reaction Ta((CH3)3CNH)(NH2)* + H* → Ta(NH2)* + (CH3)3CNH2* on ε-TaN(10-11) | non-spin-polarized r²SCAN+rVV10//rev-vdW-DF2 (remark: the same calculation in rev-vdW-DF2 missed its lab check; these minima needn't be the lowest) | forward barrier from the local minimum just before the transition state: 2.094 eV | reverse barrier from the local minimum just after the transition state: 0.348 eV
the aqueous cleavage of the Ga-N bond of GaCl2(H2O)-NHGa(OH)2(H2O) (a cluster model of GaN) by OH⁻, 3 further explicit waters, etchant at 1 mol/L, hydrolysis | r²SCAN-D4/SMD//B3LYP-D4 (remark: this method missed its lab check; includes the metal's uptake of water; the metal may hold too few waters; forms with a further bridge, which can be much lower, were left out) | Gibbs energy of the reactant complex relative to the separated reactants (25 °C): -61.2 kJ/mol | Gibbs energy of the transition state relative to the separated reactants (Ga-N breaks, 25 °C): -3.2 kJ/mol | Gibbs energy of the product complex relative to the separated reactants (25 °C): -73.5 kJ/mol
MoP (space group P-6m2), freestanding 3.02-nm-thick (0001)-oriented thin film, 19 atomic layers, Mo-terminated on both sides, ordered F adlayer of 5.5 atoms/nm² on the top surface, T = 300 K, transport along [11-20], projected onto atomic spheres | r2SCAN | share of the ballistic conductance carried by surface states (over 75% of their weight within 5 Å of the surface): 13 %
(101) face of alpha-cristobalite (SiO2) bearing 4.9 chlorine atoms per square nanometer, Al atom (in C2H6Al; bonded to 2 C, and to Cl of the surface) of reacted AlMe3 (split into C2H6AlCl (with Cl from the slab, with no bond to the surface) and CH3 (on Si)), surface coverage 0.61 nm⁻² | r²SCAN+rVV10 (remark: other products may be lower) | bond length Al-C: 1.94 Å | bond length Al-Cl (to the surface): 2.13 Å | height above the adsorbate-free surface's top heavy atom: 1.5 Å
an extra Be atom in amorphous MoN, relaxed from the largest voids, mean over sites | r2SCAN (remark: this method missed its lab check; a learned potential made the glass; single hops understate the barrier to diffusion) | barrier of the easiest single hop: 0.78 eV
the reaction PtF6(g) + 3/2 CH3OH(g) → Pt(s) + 3/2 CO(g) + 6 HF(g) | RPBE//rev-vdW-DF2 (remark: this method missed its lab check, putting depositions too far uphill) | electronic reaction energy: -6.43 eV | reaction free energy with each gas at 1 bar (200 °C): -9.99 eV | reaction free energy with each gas at 1 bar (300 °C): -10.67 eV | reaction free energy with each gas at 1 bar (400 °C): -11.36 eV
baddeleyite-type HfO2, nearest-neighbor Ti_Hf–S_O pair, most favourable atomic arrangement for each defect charge | DD-r²SCAN (remark: the supercell may bias an open shell's anisotropy; not checked against measurements) | lowest principal value of the elastic dipole (positive if it expands the crystal) (charge -1, Fermi level at the valence band top): 0.3 eV | middle principal value of the elastic dipole (positive if it expands the crystal) (charge -1, Fermi level at the valence band top): 14.9 eV | highest principal value of the elastic dipole (positive if it expands the crystal) (charge -1, Fermi level at the valence band top): 18.7 eV
corundum (Al2O3), Tc_Al center, charge +1, spin 3/2, about C3 symmetry, nucleus: Al with 6 O at 1.84 to 1.99 Å, 3.56 Å from the atom with the most spin, mean of 3 alike | HSE06 (remark: the isotropic part lacks core polarization) | principal ²⁷Al hyperfine value (smallest in size): 2.62 MHz | principal ²⁷Al hyperfine value (middle in size): 2.70 MHz | principal ²⁷Al hyperfine value (largest in size): 4.77 MHz